First-principles data

Task: estimate the r²SCAN+rVV10 result for the band of the antisymmetric Hf-N stretch of N bonded to two C and Hf (mixed with the rock of CH3 bonded to N; bend of OH bonded to Hf and Si; one mode per cell) at the reacting site after the step B-O-H* + Hf(NMe2)4 → B-O-Hf(NMe2)3* + HNMe2 (earlier: BCl3 binds at O-H and loses Cl as HCl, then H2O replaces the grafted group's Cl with OH, releasing HCl (twice)) on α-cristobalite SiO2(101) with 4.9 single silanols per nm² (1.6 nm² cell) (remark: not checked against measurements; the product may have lower forms).
Answer: infrared intensity per cell for polarization perpendicular to the surface 3.7 km/mol

Q: What does RPBE + harmonic transition-state theory on rescaled r²SCAN geometries and vibrations give for I_i diffusion in Al3Ti (I4/mmm) (I on the Al site with that Al atom displaced, slowest direction (nearly isotropic)) (remark: not checked against measurements; the lowest interstitial has a host atom off its site, which may take a high barrier to reach; a lower, broken-up form of the interstitial isn't counted; the small cell strains the saddle, raising its energy; one saddle of the network is mostly a move of host atoms, with an assumed prefactor; a lower path may have been missed; most of the impurity would be trapped at vacancies, so a measured diffusivity would be lower; reaching this path from the most stable site may cost more)?
A: The log₁₀[D(100 °C)/(m² s⁻¹)] is -35.4, the log₁₀[D(400 °C)/(m² s⁻¹)] is -22.7, the log₁₀[D(800 °C)/(m² s⁻¹)] is -16.8, the Arrhenius activation energy Ea of diffusion at 400 °C is 2.11 eV and the base-10 logarithm of the Arrhenius prefactor for diffusion in m²/s at 400 °C is -6.9.